Computed values

Q: What does N12-SX give for the (010) face of monoclinic Bi3PS3 (space group P2_1/m) (d_slab = 4.1 Å)?
A: The CBM depth below vacuum is 3.8 eV.

Q: What does HSE06 hybrid DFT give for a substitutional In impurity at the Cd site (InCd) (site 1 of 6) in monoclinic ordered CdS0.5Se0.5 (space group Pm) (substituted fraction x = 1/12) (remark: doubtful: it includes the strain energy of another functional's geometry)?
A: The substitution energy is 1.1 eV.

Q: What does DFT (PBEsol) give for the (001) face of monoclinic Sn3AsTe2 (space group C2/m) (d_slab = 13.1 Å)?
A: The surface formation energy is 0.3 J m⁻².

Q: What does PET-OMAD-S (machine-learned potential) give for a substitutional Sb impurity at the Au site (SbAu) in trigonal Pd2AuSe3 (space group P-3m1) (substituted fraction x = 1/6)?
A: The substitution energy is -1.0 eV.

Task: estimate the r2SCAN meta-GGA result for neutral interstitial Cs (Cs(i)) in monoclinic Cs2SrPb2Se4 (space group C2/m) (27-atom supercell, referenced to the pure elements) (remark: doubtful).
Answer: E_f 0.6 eV

Task: estimate the DFT (PBEsol) result for cubic PtSbTe (space group P2_13).
Answer: enthalpy of formation -0.4 eV atom⁻¹

Q: What does r2SCAN meta-GGA give for the (010) face of monoclinic ordered In0.2Ga0.4Al0.4P (space group Cm) (d_slab = 5.9 Å)?
A: The IP is 5.7 eV.

Task: estimate the HSE06 hybrid DFT result for tetragonal BeZnGe2As4 (space group I-4).
Answer: average volume per atom 21 Å³ per atom

Q: What does optB88-vdW give for the neutral Se vacancy (VSe) (site 3 of 7) in trigonal Sn2Pt3S3Se7 (space group P3m1) (45-atom supercell, referenced to the pure elements) (remark: doubtful: it includes the strain energy of another functional's geometry)?
A: The E_f is 0.8 eV.

Q: What does DFT (PBEsol) give for the (110) face of tetragonal RuIrO4 (space group I4_1md) (d_slab = 6.7 Å)?
A: The DOS within ~0.2 eV of EF is 0.768 states/eV per atom.

Q: What does DFT-LDA give for Nb substituting for Fe in FeAl (space group Pm-3m) (1 in 16)?
A: The DOS within ~0.4 eV of EF is 1.251 states/eV per atom, the electron spin polarization in an energy window around EF is -37.72 %, the total spin moment per cell is 6.818 μB and the largest local spin magnetic moment μ_spin is 1.504 μB.

Q: What does HSE06 hybrid DFT give for the (11-20) face of hexagonal Ti4GaC2As (space group P-6m2) (d_slab = 7.7 Å)?
A: The DOS within ~0.2 eV of EF is 0.385 states/eV per atom.

Task: estimate the WC result for a substitutional Ge impurity at the N site (GeN) in tetragonal Al2NP (space group P-4m2) (substituted fraction x = 1/8).
Answer: DOS within ~0.4 eV of EF 0.108 states/eV per atom

Q: What does DFT-LDA give for the (100) surface of U2Fe2Sn (space group P4/mbm) (3.6 Å film) (remark: doubtful: it includes the strain energy of another functional's geometry)?
A: The surface formation energy is 2.0 J m⁻².

Q: What does HSE06 hybrid DFT give for monoclinic Zn3Cd2HgTe6 (space group Cm)?
A: The calculated density is 5.986 g/cm³, the average nearest-neighbor distance is 2.721 angstrom, the cell length a is 16.63 angstrom, the lattice parameter b is 4.474 angstrom, the unit cell dimension c is 10.74 angstrom and the cell angle beta (conventional cell) is 105.6 °.

Q: What does HISS give for the (10-10) face of trigonal Pt3Cu2 (space group P-3m1) (d_slab = 9.4 Å) (remark: doubtful: it includes the strain energy of another functional's geometry)?
A: The surface formation energy is 2.2 J m⁻².

Q: What does r2SCAN meta-GGA give for the (110) face of tetragonal Zr3S (space group I-4) (d_slab = 15.2 Å)?
A: The calculated band gap is 0.0 eV.

Task: estimate the rVV10 result for a sheet of triclinic Ti2PdS6 (space group P-1) (layer count 1).
Answer: CBM depth below vacuum 5.4 eV

Q: What does rev-vdW-DF2 give for the (110) surface of LaRhGe (space group I41md) (7.6 Å film)?
A: The DOS within ~0.2 eV of EF is 0.652 states/eV per atom.

Q: What does optPBE-vdW give for a neutral Cu interstitial in Ag8Cu (space group P-3m1) (36-atom cell)?
A: The DOS within ~0.4 eV of EF is 0.277 states/eV per atom.

Task: estimate the r²SCAN+rVV10 result for tetragonal KNaCdSnS4 (space group I-4) (remark: doubtful: it relaxed to a cell whose proportions differ from the given one's by over 8%).
Answer: average volume per atom 26 Å³ per atom

Q: What does DFT (PBEsol) give for the (10-10) surface of Ni5Si (space group P-62m) (11.0 Å film)?
A: The DOS within ~0.2 eV of EF is 1.655 states/eV per atom.

Task: estimate the SG4 result for the (10-10) face of hexagonal Cu5In (space group P-62m) (d_slab = 15.9 Å) (remark: doubtful: it includes the strain energy of another functional's geometry).
Answer: surface formation energy 1.7 J m⁻²

Task: estimate the DFT (PBEsol) result for a substitutional Ga impurity at the Sn site (GaSn) in tetragonal La6SnBi (space group P4/mmm) (substituted fraction x = 1/4).
Answer: substitution energy 1.1 eV